Calculated properties

We ran r2SCAN+rVV10 on HgCdSiSe4 (No. 82) and found that its volume is 25.8 Å³/atom. We ran r2SCAN+rVV10 on Pb2SnCl6 (P212121) and found that its density is 5.34 g/cm³ and its cohesive energy is 3.33 eV/atom. When 1T-Li2NiO2 is calculated with Slack's formula on r2SCAN's elastic constants, the lattice thermal conductivity at 300 K by Slack's formula is 26.7 W/(m K). When ordered TiGe0.5Si1.5 (No. 5) (compare: mixture) is calculated with BEEF-vdW against the same mixture, the energy in BEEF-vdW above the mixture of its competing phases is 54 meV per atom. We ran DFT-HSE06 on LiCu2TaO4 (No. 15) and found that its theoretical least direct gap is 3.51 eV. We ran DFT-r2SCAN on LaPtGe3 (No. 107) and found that its volume is 20.3 Å³/atom. We ran r2SCAN's bands fitted to HSE06's (with spin-orbit coupling) on Li4CaAs2 (No. 194) (temperature: 600, bands: hse06, doping: 20) and found that its band gap of the bands used, in HSE06 with spin-orbit coupling, negative for an overlap is 1.31 eV. When BaMg4Si3 (P4/mmm) is calculated with DFT-r2SCAN, the density is 2.90 g/cm³, the energy above competing phases is -11 meV/atom, the cohesive energy is 3.20 eV/atom and the states at Fermi level is 0.11 per eV per atom.